Simulation summary

## V_O–N complex near the a-La2O3/a-SiO2 interface, a-La2O3 side of interface 1, d = 1.8 Å
TASK results
remark: one site in one model; a metastable level in HSE06; the passivant doesn't stay bonded at the defect; includes a wider rearrangement of the stack; an unsure charge correction; the same calculation in HSE06 missed its lab check
transition level above valence band of amorphous La2O3 (+3/+2): 1.64 eV

## gas-phase ligand exchange W((CH3)3CN)2(N(CH3)2)2 + Si2H6 → WH((CH3)3CN)2(N(CH3)2) + CH3N(CH3)SiH2SiH3
ωB97M-V//ωB97X-D3(BJ) results
Eckart tunneling factor at the highest transition state (100 °C): 1
Eckart tunneling factor at the highest transition state (200 °C): 1
Eckart tunneling factor at the highest transition state (300 °C): 1
Eckart tunneling factor at the highest transition state (400 °C): 1

## monoclinic Ga2O3, complex of an indium-on-gallium substitution and a beryllium-on-gallium substitution, charge 0, spin 1/2, on the Ga site with 4 O at a mean 1.84 Å and the Ga site with 6 O at a mean 2.00 Å, about C1 symmetry, nucleus: In with 6 O at 2.06 to 2.22 Å, part of the defect, 2.22 Å from the atom with the most spin
DFT-HSE06 results
quadrupole coupling eQVzz/h of ¹¹⁵In: 195 MHz
field-gradient asymmetry η: 0.08
net spin on the atom (in its Voronoi cell): -0.004 electrons
net s spin on the atom (in its PAW sphere): -0.003 electrons
net p spin on the atom (in its PAW sphere): -0.005 electrons

## single O2 molecule on suspended graphene with a two-atom vacancy surrounded by 4 N dopants substituting the rim carbons, at the penetration transition state
r²SCAN+rVV10 results
remark: the gas bonds to the opening on its way, and may stay there; the molecule splits and forms again on the way; the molecule can also react with the sheet
widening of the opening (mean in-plane move of the nearest atoms away from the guest): -0.11 Å
largest displacement of an atom of the sheet: 0.19 Å
deformation energy of the sheet: 0.91 eV
net spin moment: 2 μB

## NH4⁺-assisted cleavage by F⁻ of the Si–Ge bond in a SiH2(GeH3)-GeH3 cluster representing SiGe in water, reactants plus 3 explicit H2O, preformed etchant complex conc. 1 M, associative mechanism
ωB97M-V/SMD//B3LYP-D4 results
remark: this method missed its lab check; no saddle was found, so a constrained structure stands in for it; in ωB97M-V/SMD it lies below a neighboring minimum, so is no barrier from that side
Gibbs energy of the second transition state relative to the separated reactants (Si-Ge breaks, 25 °C): 68.0 kJ/mol

## first intermediate in the aqueous oxidation of the Ge-Si bond of GeH(OH)2-SiH3 (a cluster model of SiGe) by H2O2 with F⁻, 3 further explicit waters, etchant at 1 mol/L, its parts already together, multistep oxidation; at this point: with the bond whole
B3LYP-D4/C-PCM results
Ge-Si distance (bond to the leaving group): 2.745 Å

## H2* → 2 H* on I-precovered Mo(321) (6.3 I/nm²), lateral cell area: 1.11 nm²
harmonic transition-state theory on RPBE//rev-vdW-DF2 results
remark: an adsorbed state may be short-lived; getting through the layer probably has a higher barrier; the saddle is mainly another motion than the bond's breaking
log10 of the forward rate constant in s⁻¹ (200 °C): 6.9
log10 of the forward rate constant in s⁻¹ (300 °C): 7.3
log10 of the forward rate constant in s⁻¹ (400 °C): 7.5

## GaAs, complex of the hydrogen interstitial and a sulfur-on-arsenic substitution, charge +1, spin 1/2, about C3v symmetry, nucleus: As with 4 Ga at 2.44 to 2.45 Å, 8.52 Å from the atom with the most spin, mean of 3 alike
r²SCAN on HSE06 geometries results
remark: this charge is never the stable one; the isotropic part lacks core polarization; in a test radical the isotropic part was over 25% off the all-electron value
isotropic ⁷⁵As hyperfine coupling a: 25.4 MHz
axial ⁷⁵As hyperfine coupling b (A∥ = a + 2b): 5.17 MHz